Q: What does hybrid DFT (HSE06) give for a neutral Cd-site vacancy (site 1 of 2) in CdSnSe2 (space group P-1, No. 2) (supercell size: 24 atoms)?
A: The theoretical occupied-unoccupied gap is 0.000 eV.